DFT results

r2SCAN meta-GGA gives the complex formed by substitutional B on the Si site and substitutional C on the Si site in β-silicon nitride (space group P6$_{3}$/m) (charge 0, C1 symmetry, local vibrational mode: the 3rd highest of 5, in a phonon gap) a squared amplitude of the normalised mass-weighted eigenvector on one N atom at a distance of 1.57 Å from the defect B of 0.21, a squared amplitude of the normalised mass-weighted eigenvector on one N atom at a distance of 1.58 Å from the defect B of 0.12, a modal KE fraction (nearby N, higher value of 2) of 0.12, a proportion of the vibrational mode's kinetic energy localised on the boron of the defect of 0.11, a modal KE fraction (nearby N, lower value of 2) of 0.06 and a fraction of the mode's kinetic energy on a nearby Si atom of 0.02. r2SCAN meta-GGA gives a single Co atom inserted into an organosilicate glass network (SiCOH) with a 2:3 ratio of methyl groups to Si atoms (q = +1, ensemble mean over amorphous models, lowest-energy site in each) (remark: the glass is a bond-switching model) a Bader charge on the Co atom of 0.81 e and a total spin magnetic moment of 2 μ_B. ωB97M-V/SMD//B3LYP-D4 with no outer waters and a literature proton hydration energy predicts that [Fe(C$_{3}$H$_{4}$N$_{2}$)(H$_{2}$O)$_{5}$]²⁺(aq) ⇌ [Fe(C$_{3}$H$_{4}$N$_{2}$)(OH)(H$_{2}$O)$_{4}$]⁺(aq) + H⁺(aq) (ligand, in any protonation state: imidazole) (remark: this method missed its lab check; the method's mean absolute error on like measurements is 4.1 log units) has a pK_a at 25 °C of 8.7 and a standard Gibbs free energy of reaction at 25 °C of 49.6 kJ mol⁻¹. r2SCAN meta-GGA gives the Cu(111)/TiSi(010) interface (fcc/FeB structure) (stack given from the bottom up, 12/2 in-plane cell matching, maximum strain 0.7%, parallel close-packed rows) (remark: an idealized interface) a net sheet charge density of the lower Cu (Bader partitioning) of -2.7 e/nm² and a Bader net charge per unit area, upper TiSi of 2.7 e/nm². rev-vdW-DF2 gives Mo(321): C$_{2}$H$_{2}$* → 2 CH* (remark: not checked against measurements) a ΔE of reaction with adsorbates at infinite separation of 0.14 eV. ωB97X-D3(BJ) gives gaseous Hf(NEtMe)⁺ (singlet, cation of: (ethylmethylamido)hafnium) a Hirshfeld charge on Hf of 0.82 e and a net charge on the NEtMe moiety from Hirshfeld population analysis of 0.18 e. B2GP-PLYP-D3(BJ)//ωB97X-D3(BJ) predicts that the gas-phase dissociative electron attachment e⁻ + Se(NH2)2 → Se(NH2)⁻ + NH2 (remark: not checked against measurements) has a thermodynamic energy threshold E$_{thr}$ at 0 K of 0.94 eV. PBE0-D3(BJ) on r2SCAN+rVV10 geometries predicts that one Kr atom in amorphous Si-O-C network in which 9% of the atoms are C and none are H (model stoichiometry Si$_{42}$C$_{10}$O$_{64}$) (most favorable site in one cell, center to nearest glass atom 3.48 Å before insertion, shortest contact after insertion 3.49 Å for Kr–O) (remark: not checked against measurements; the glass is a bond-switching model) has a ΔE$_{sol}$ (free gas → dissolved state, negative if exothermic) of -0.36 eV. r2SCAN meta-GGA predicts that an In atom (bonded to 5 O; 3.84 Å from the defect) at interstitial H (charge -1; as a hydroxyl; nearest metals Zn at 2.4 Å, Zn at 2.5 Å, Zn at 2.6 Å, In at 3.3 Å and Ga at 3.4 Å) in low-density a-InGaZnO$_{4}$ (ρ = 5.53 g/cm³) (remark: such values missed their lab check, which had only other elements; a learned potential made the glass; it may ionize in a larger cell; metals trap two of the electrons, and in HSE06 such forms are almost never as stable as charge +1; includes a lasting rearrangement of the glass) has a ¹¹⁵In C_Q of 273 MHz and a η (EFG) of 0.68. CCSD(T)//ωB97X-D3(BJ) predicts that the gas-phase dissociative ionization e⁻ + AlMe(Me-amd) → AlMe⁺ + Me-amd + 2 e⁻ (Me-amd: N,N'-dimethylacetamidinato) (remark: not checked against measurements) has a thermodynamic energy threshold E$_{thr}$ at 0 K of 11.23 eV. PBEsol + Boltzmann transport with a constant relaxation time predicts that AuBe5-type Cu$_{5}$Lu (r2SCAN-optimized geometry) (remark: the same calculation in r2SCAN missed its lab check on Hall coefficients for a constant mean free path) has a 295 K ordinary Hall coeff. (low field, − for electrons, + for holes) of 2.79 ×10⁻¹⁰ m³/C. ωB97X-D3(BJ) gives gaseous PhCOOH⁻ (doublet, anion of: benzoic acid) a longest bonded C–H distance of 1.098 Å. PBEsol + Boltzmann transport with a constant mean free path gives D024 Pd$_{3}$Ti (space group P6$_{3}$/mmc) (r2SCAN-optimized geometry) (remark: the same calculation in r2SCAN missed its lab check) a single-band carrier concentration at 295 K from the absolute value of the mean R$_{H}$ of 1.08 ×10²² cm⁻³ and a carrier Hall mobility normalised to a mean free path of 1 nm at 295 K of 1.42 cm2/V·s. HSE06 on r2SCAN geometries predicts that an O atom (bonded to 3 In; 3.24 Å from the defect) at an O vacancy (charge 0; the missing O was bonded to 4 In; nearest metals In at 1.8 Å, In at 2.2 Å, In at 2.9 Å, In at 3.0 Å and In at 3.1 Å) in am-In$_{2}$O$_{3}$ (remark: such values missed their lab check; a learned potential made the glass; it may ionize in a larger cell; includes a lasting rearrangement of the glass) has a C_Q (e²qQ/h) of ¹⁷O of 5.28 MHz. PBEsol ΔSCF on r2SCAN+rVV10 geometries gives a Ta atom (in Cl4Ta; bonded to 4 Cl, and to 3 Ir of the surface) of the adsorbed product of the step TaCl5 → TaCl4* + Cl* on adsorbate-free Ir(111) (at a coverage of 0.98/nm²) (remark: not checked against measurements; the product may have lower forms; less sure for a transition metal in a compound) a ΔE$_{B}$(Ta 4f7/2) relative to Ta bound to 5 Cl in TaCl$_{5}$(g), with the adsorbate-free work function φ added to the Fermi-referenced E$_{B}$ of -3.47 eV. r2SCAN meta-GGA predicts that an O atom (bonded to 2 In and 2 Zn; 3.72 Å from the defect) at interstitial H (charge -1; as a hydroxyl; nearest metals Zn at 2.6 Å, In at 2.6 Å, In at 2.7 Å, Ga at 2.8 Å and Ga at 3.1 Å) in a-InGaZnO (In:Ga:Zn = 4:2:3) (remark: not checked against measurements; a learned potential made the glass; it may ionize in a larger cell; metals trap two of the electrons, and in HSE06 such forms are almost never as stable as charge +1; without the cell's charged background, about 0.2 eV higher per unit of positive charge; with the core hole its sign may differ) has an O 1s binding energy shift in the initial-state approximation, relative to the O mean in the pristine film of 0.20 eV and an initial-state O 1s core-level shift (CLS) from the same atom's binding energy in the pristine structure of -0.16 eV. HSE06 hybrid DFT gives an O vacancy defect in baddeleyite-type hafnium oxide (charge -2, spin 1, on the O site with 4 Hf at a mean 2.20 Å, about C1 symmetry, nucleus: O with 4 Hf at 2.12 to 2.25 Å, 2.25 Å from the atom with the most spin) (remark: the ground state is unsure) a smallest-magnitude principal value of the ¹⁷O hyperfine tensor of -1.40 MHz, an intermediate-magnitude principal value of the ¹⁷O hyperfine tensor of -5.36 MHz, a ¹⁷O HFC principal value A$_{ii}$ (greatest in magnitude) of -10.8 MHz and a core spin-polarisation contribution to A$_{iso}$(¹⁷O) of 2.73 MHz. PBEsol + defect scattering theory predicts that C at an interstitial site in MoAl$_{5}$ (space group R$\bar{3}$c) (remark: not checked against measurements) has an average residual resistivity per at.% over crystal directions, dilute limit of 23.9 μΩ cm per at.%. ωB97M-V/SMD//B3LYP-D4 predicts that the aqueous cleavage of the Si-O bond of Si(OH)2-O in the ring Si(OH)2O(Si(OH)2O)3 (a cluster model of SiO2) by OH⁻ (3 further explicit waters, etchant at 1 mol/L, associative path) (remark: this method missed its lab check) has a ΔG$_{RC}$ relative to isolated reactants (T = 25 °C) of -50.5 kJ mol⁻¹, a ΔG at 25 °C from the separated reactants to the first transition state (Si–O bond formation with hydrogen transfer) of -5.9 kJ mol⁻¹, a ΔG(separated reactants → intermediate adduct) at 25 °C of -13.3 kJ mol⁻¹, a Gibbs free energy of TS2 (Si–O bond cleavage) relative to the separated reactants at 25 °C of 0.6 kJ mol⁻¹ and a relative Gibbs energy of the post-reaction complex (25 °C, separated reactants as zero) of -35.5 kJ mol⁻¹. ωB97M-V//ωB97X-D3(BJ) gives the gas-phase ion-pair formation e⁻ + NHF → NF⁺ + H⁻ + e⁻ (remark: not checked against measurements) a thermodynamic energy threshold E$_{thr}$ at 0 K of 14.61 eV. r2SCAN+rVV10 gives non-polar orthorhombic (Pbcn) HfO2 with Ce on 6.25% of the cation sites (clamped to the polar phase's (001) plane at 0% biaxial strain, in its own lowest orientation, one quasi-random Hf30Ce2O64 cell) (remark: not checked against measurements) an energy relative to the polar orthorhombic Pca2_1 film of 81.1 meV per formula unit. PBE0-D3(BJ)//ωB97X-D3(BJ) predicts that the gas-phase fragmentation of GeCl$_{3}$(NSi$_{2}$H$_{6}$) into separated NSi$_{2}$H$_{6}$⁺ (isomerized) and GeCl$_{3}$⁻ ions by inelastic electron scattering (remark: not checked against measurements) has a thermodynamic energy threshold E$_{thr}$ at 0 K of 5.80 eV. LDA on PBEsol geometries gives B randomly substituted for Si in molybdenum disilicide (space group I4/mmm) (Si-site fraction 9%, overall site fraction 5.8/100) a density of states at the Fermi level of 0.28 states/(eV atom). PBEsol ΔSCF on r2SCAN+rVV10 geometries predicts that a surface Cu atom (bonded to 9 Cu, and to Zr of the adsorbate; 0.3 Å below the adsorbate-free surface's top heavy atom) beside intact adsorbed ZrI4 on adsorbate-free Cu(111) (at a coverage of 1.14/nm²) (remark: its lab check passed, but had no case like this) has a Cu 2p3/2 BE (vs. E$_{F}$, one-point calibration to experiment) of 933.31 eV and a Cu 2p3/2 binding energy shift relative to the substrate peak of 0.50 eV.